Calculated properties

compound; symmetry; system; theory; remark; result
NO overlayer on the Al/Cu-terminated η2-CuAl(001) surface, indexed with b < c < a; -; periodic surface cell of 1.23 square nanometres; rev-vdW-DF2; the surface itself rearranges; "WF at 4.1 per nm² 5.30 eV; mean net charge per adsorbate from Bader analysis, coverage 4.1 per nm² -2.17 e"
monoclinic Ga2O3; -; Li atom occupying a Ga lattice site, charge 0, spin 1, on the Ga site with 4 O at a mean 1.84 Å, about C1 symmetry, nucleus: O with 1 Li at 1.97 Å and 2 Ga at 2.02 Å, with the most spin; DD-PBE0 on HSE06 geometries; -; "Fermi contact hyperfine coupling a_iso of ¹⁷O -24.9 MHz; axial component of the ¹⁷O hyperfine tensor, (A∥ − A_iso)/2 -67.5 MHz; e²qQ/h for ¹⁷O -14.9 MHz; spin density integrated over the atom's Voronoi cell 0.929 electrons"
RuAl; Pm-3m; N-O pair (interstitial N and interstitial O), CsCl type structure, 108-site supercell, 3.02 Å apart, sharing no host neighbours, N beside 2 Al and 4 Ru, O beside 2 Al and 2 Ru; RPBE on rescaled r²SCAN geometries; "not checked against measurements; the interaction reaches far, so further shells and periodic images may matter"; E_bind (> 0 attractive, < 0 repulsive) -0.290 eV
a-In–Ga–Zn–O with cation ratio In:Ga:Zn = 3:1:1; -; In atom (bonded to 5 O at 2.08 to 2.27 Å), melt-quench model no. 5, without defects; r²SCAN with semicore states; "such values missed their lab check, which had only other elements; a learned potential made the glass"; QCC C_Q for In-115 -206 MHz